* As1 B2 P1 (space group P-4m2, #115), C_As: r2SCAN with HSE06 band edges transition level above valence band (0/-1) 0.06 eV, transition level below conduction band (0/-1) 1.75 eV
* Fe7C3 (space group P63mc), (10-11) surface, ending in C over Fe: DFT-r2SCAN work function 4.22 eV
* Ba2 Cu1 O6 W1 (space group I4/mmm, #139), (101) surface, terminated by a half layer of Cu, with BaO2 beneath: DFT-r2SCAN filled surface states above valence top 0.12 eV, empty surface states below conduction bottom 0.71 eV, tensile surface stress averaged over directions -0.6 N/m
* B4 Ir4 La1 (space group P42/n, #86), (130) surface, B-terminated, with B and Ir beneath: DFT-r2SCAN tensile surface stress averaged over directions 1.3 N/m